[scalar-relativistic Hartree-Fock] Br + Rb system (two neutral atoms in free space), lowest-lying state found, measured from the free-atom dissociation limit (remark: not checked against measurements): E_int at R = 1.3 Å = 60.83 eV, E_int at R = 1.4 Å = 43.52 eV, E_int at R = 1.5 Å = 31.51 eV, E_int at R = 1.6 Å = 22.97 eV, E_int at R = 1.8 Å = 11.58 eV, E_int at R = 2 Å = 4.633 eV
[PBEsol ΔSCF on r2SCAN+rVV10 geometries] Ru(0001), with a quarter layer of O in hcp hollows (2×2), surface Ru atom (bonded to 9 Ru, and to N of the adsorbate; 1.1 Å below the adsorbate-free surface's top heavy atom) beside intact adsorbed pyridine, coverage 0.99 per nm² (remark: its lab check passed, but had no case like this): EB(Ru 3d5/2) (EF = 0, calibrated to one experimental line) = 279.74 eV, ΔEB(Ru 3d5/2) relative to the substrate line = -0.26 eV